Computed values

## (-111)-oriented HfF4 surface, reaction Hf* + 4 F* + 2 Hhfac(g) → Hf vacancy + HfF2(hfac)2(g) + 2 HF(g) at a top Hf atom (originally bonded to 6 F), surface area of 1.78 nm² per cell
HSE06-D3(BJ)//r2SCAN+rVV10 results
remark: r2SCAN+rVV10 missed its lab check on which materials etch
overall energy of reaction per atom etched: 2.35 eV

## fluorinated (-111)-oriented slab of monoclinic ZrO2 with 18.0 × 10¹⁴ fluorine atoms per cm², reaction Zr* + 4 F* + 4 HNMe2(g) → Zr vacancy + Zr(NMe2)4(g) + 4 HF(g) at a top Zr atom (originally bonded to 6 F; already out on the surface, 6.4 Å from its lattice site), with surface reconstruction, 1.33 nm² surface cell
RPBE//r2SCAN+rVV10 results
remark: r2SCAN+rVV10 missed its lab check on which materials etch; the surface has many rebuilt forms, and lower ones may exist; the surface is metastable, as it has a lower form
overall energy of reaction per atom etched: 6.24 eV

## CdF2(111), reaction Cd* + 2 F* + 2 HCl(g) → Cd vacancy + CdCl2(g) + 2 HF(g) at a top Cd atom (originally bonded to 7 F), 1.50 nm² cell
ωB97M-V//r2SCAN+rVV10 results
remark: r2SCAN+rVV10 missed its lab check on which materials etch
overall energy of reaction per atom etched: 2.99 eV

## bulk solid NiF2 [P42/mnm], etch reaction NiF2(s) + 2 HBr(g) → NiBr2(g) + 2 HF(g)
rev-vdW-DF2//r2SCAN+rVV10 results
remark: only r2SCAN+rVV10 has a lab check's verdict
overall energy of reaction per atom etched: 1.00 eV

## AlF3/α-AlF3(01-12) with one AlF3 unit added, reaction Al* + 3 F* + N2H4(g) → AlF3(N2H4)(g) at the added Al atom (originally bonded to 5 F), surface area of 1.92 nm² per cell
r2SCAN+rVV10 results
remark: not checked against measurements
overall energy of reaction per atom etched: 1.59 eV

## surface-fluorinated rutile-type SnO2(110) with an areal F density of 9.3 nm⁻², reaction Sn* + 4 F* + 2 C2H6(g) → Sn vacancy + SnF2(C2H5)2(g) + 2 HF(g) at a top Sn atom (originally bonded to 5 O and 1 F), surface area of 1.29 nm² per cell
HSE06-D3(BJ)//r2SCAN+rVV10 results
remark: r2SCAN+rVV10 missed its lab check on which materials etch; sensitive to the slab's thickness
overall energy of reaction per atom etched: 6.55 eV

## bare Cu2O(111) surface, reaction Cu* + HCl(g) + TMEDA(g) → Cu vacancy holding 1 H + CuCl(TMEDA)(g) (TMEDA = tetramethylethylenediamine) at a top Cu atom (originally bonded to 1 O), surface area of 1.24 nm² per cell
HSE06-D3(BJ)//r2SCAN+rVV10 results
remark: not checked against measurements; its electronic state is in doubt
overall energy of reaction per atom etched: 0.23 eV

## (100)-oriented LiF surface, reaction Li* + F* + N2H4(g) → Li vacancy + LiF(N2H4)(g) at a top Li atom (originally bonded to 5 F), surface area of 1.18 nm² per cell
HSE06-D3(BJ)//r2SCAN+rVV10 results
remark: not checked against measurements
overall energy of reaction per atom etched: 3.19 eV

## GaF3(01-12) with one added GaF3 unit, reaction Ga* + 3 F* + Ga(NMe2)3(g) → GaF2(NMe2)(g) + GaF(NMe2)2(g) at the added Ga atom (originally bonded to 6 F), 2.01 nm² cell
r2SCAN+rVV10 results
remark: this method missed its lab check on which materials etch
overall energy of reaction per atom etched: 2.50 eV

## bulk solid BaF2 [Fm-3m], etch reaction BaF2(s) + 2 HI(g) → BaI2(g) + 2 HF(g)
r2SCAN+rVV10 results
overall energy of reaction per atom etched: 3.33 eV

## amorphous HfOF2, reaction Hf* + 4 F* + 2 C2H6(g) → Hf vacancy + HfF2(C2H5)2(g) + 2 HF(g) at a top Hf atom (originally bonded to 6 F), surface area of 1.39 nm² per cell
rev-vdW-DF2//r2SCAN+rVV10 results
remark: r2SCAN+rVV10 missed its lab check on which materials etch; one site of one small amorphous model
overall energy of reaction per atom etched: 6.97 eV

## (111)-oriented CaF2 surface, reaction Ca* + 2 F* + 2 HI(g) → Ca vacancy + CaI2(g) + 2 HF(g) at a top Ca atom (originally bonded to 7 F), surface area of 1.52 nm² per cell
rev-vdW-DF2//r2SCAN+rVV10 results
remark: r2SCAN+rVV10 missed its lab check on which materials etch
overall energy of reaction per atom etched: 5.61 eV